Crystal; Symmetry; System; Functional; Result; experiment
(0001)-oriented rhombohedral Bi3Au8Sr surface; #160; -; r2SCAN+rVV10; surface energy γ 0.9 J/m2; -
Nb6AlSn; Pm-3; (312) surface; r2SCAN; surface energy γ 2.1 J/m2; -
SrPd4P2; P42/mnm; -; r2SCAN; E_f -0.8 eV atom⁻¹; -
(510)-oriented monoclinic Ni7Co3 surface; #12; -; r2SCAN; surface energy γ 2.2 J/m2; -
cubic BeTe (beryllium telluride); #216; temperature: 300, mass of: Be, mass: 24.3; Boltzmann equation in the hybrid HSE06, with Be's mass set to 24.3; "wave-like tunneling fraction of κL at room temperature from the HSE06 Boltzmann transport equation with one element's atomic mass altered 0.00 %; relative contribution of four-phonon processes to the scattering of heat-carrying modes at room temperature, from the HSE06 Boltzmann transport equation with the atomic mass of one element modified 19.0 %; Λ50% of κL accumulation (300 K, BTE, HSE06, one element's mass changed) 225.3 nm; a-axis lattice thermal conductivity at room temperature (BTE, HSE06, atomic mass of one element modified) 86.46 W m⁻¹ K⁻¹; κL along b at room temperature (BTE, HSE06, one element's mass modified) 86.46 W m⁻¹ K⁻¹; c-axis lattice thermal conductivity κl at room temperature from Boltzmann transport with the HSE06 hybrid functional and a modified mass for one element 86.46 W m⁻¹ K⁻¹"; -
orthorhombic SnMgSr; #62; -; r2SCAN; "visible light transmittance of a film 10 nm thick 15 %; −Re(ε)/Im(ε) at a wavelength of 633 nm 0.00; optical reflectance for 633 nm light 53 %; absolute reflectance anisotropy between polarizations at 633 nm 6 points; average interband ε2 from 800 to 2500 nm 3.9; spectrally averaged (700–1350 nm) volume-normalised absorption of a small nanosphere in water 1.25 μm² per μm³"; -
monoclinic Pb2CuP2O8; #12; -; r2SCAN+U; atomic volume 15 A^3/atom; -
Bi3FeMo2O12; C2/c; (110) surface; r2SCAN+U; surface energy γ 0.5 J/m2; -
orthorhombic ordered HfGe0.5Si0.5; #38; -; r2SCAN; atomic volume 17 A^3/atom; -
β-NaFeO2-type magnesium silicon nitride; -; -; PBEsol; "volumetric mass density 3.13 g/cc; formation energy ΔEcp relative to the most competing phases -204 meV atom⁻¹"; density 3140 kg/m³ (ceramic, 300 K)
YMo16O44; P1; -; r2SCAN+U with the gap of HSE06, with independent particles; "k_film(365 nm) 0.27; real part of the film's complex refractive index at 365 nm 2.20"; -
CoAs2O6; P-31m; -; r2SCAN+U; "phonon mean free path at 50% cumulative lattice thermal conductivity at room temperature (BTE, r2SCAN+U) 50.1 nm; 4-phonon to total scattering rate ratio τ_4ph⁻¹/τ_tot⁻¹ for heat-carrying modes (phonon BTE, r2SCAN+U, 300 K) 4.5 %; proportion of r2SCAN+U κ_lat remaining with grain-boundary scattering in 50 nm grains at room temperature 49.1 %"; -